Computed values

[DFT-PBEsol] Ca(PF6)Cl (space group P-1): energy of the relaxed 5d state of Ce³⁺ = 4.15 eV